Formula & Symmetry & Case & Theory & Remark & WF [eV] \\
\hline
SiBiTe3 & - & neutral Si vacancy in a sheet, 30-atom cell & DFT-PBEsol & - & 5.2 \\
Y2PtSi & P21/m & (001) surface, 21.9 Å film & DFT-HSE06 & - & 2.3 \\
SnCu$_2$Sc$_2$(110) slab & Cmmm, no. 65 & 3.9 Å thick & DFT-HSE06 & - & 3.4 \\
GaRu$_4$Sc$_5$(101) slab & P4/mmm, no. 123 & 9.4 Å thick & r2SCAN+rVV10 & - & 3.7 \\
AlIn$_2$Sc$_5$(100) slab & I4/mmm, no. 139 & 8.9 Å thick & DFT-PBEsol & - & 3.6 \\
Ag2BrCl3 & Pm & sheet, 2 layers & v2-sregTM & doubtful & 6.9 \\
CuMo$_4$Nb$_5$(110) slab & P4/mmm, no. 123 & 9.1 Å thick & HSE12s & - & 4.5 \\
Ga$_2$Au$_2$Y(100) slab & I4/mmm, no. 139 & 4.0 Å thick & DFT-PBEsol & - & 4.5 \\
Ir$_2$Cr(001) slab & Cmcm, no. 63 & 8.5 Å thick & HSE12 & - & 5.2 \\
Zn$_3$CuSc$_3$Si$_2$(10-10) slab & P-62m, no. 189 & 16.6 Å thick & r2SCAN+D3(BJ) & - & 3.4 \\
Al$_3$Cr(0001) slab & P6$_3$/mmc, no. 194 & 4.5 Å thick & WC & - & 4.2 \\
In$_4$Pt(101) slab & P4/nbm, no. 125 & 4.3 Å thick & DFT-PBEsol & - & 4.1 \\
GaNi$_3$Pt$_4$(100) slab & I4/mmm, no. 139 & 3.8 Å thick & DFT-r2SCAN & - & 5.1 \\
calcium digermanide & - & thin film exposing the (11-20) face, ~10 Å thick & MS-PBEl & - & 3.5 \\
Pt8Ga & I4/mmm & (100) surface, 8.3 Å film & DFT-PBEsol & - & 5.3 \\
Pt$_3$Ba$_2$ & - & thin film exposing the (110) face, approximately 7 Å thick, with Ni on the outermost Pt sites & rev-vdW-DF2 & - & 3.0 \\
Mo$_2$Ti(11-20) slab & P-3m1, no. 164 & 8.8 Å thick & DFT-PBEsol & - & 4.5 \\
D019 WIr3 & P63/mmc & (10-11) surface, 9.7 Å film & DFT-PBEsol & - & 5.0 \\
Nb2AsP & Imm2 & (010) surface, 5.1 Å film & DFT-r2SCAN & - & 4.6 \\
CuY$_3$(110) slab & P4/mmm, no. 123 & 7.3 Å thick & DFT-r2SCAN & - & 2.9 \\
PdBaP(11-20) slab & P-6m2, no. 187 & 8.3 Å thick & DFT-HSE06 & - & 3.0 \\
W$_3$VTa$_2$(110) slab & P4/mmm, no. 123 & 8.9 Å thick & HSE12s & - & 4.9 \\
V5Co & Cmmm & (010) surface, 18.3 Å film & DFT-HSE06 & - & 5.0 \\
Bi$_2$NiAu(10-10) slab & P-3m1, no. 164 & 15.0 Å thick & r2SCAN+rVV10 & - & 4.2 \\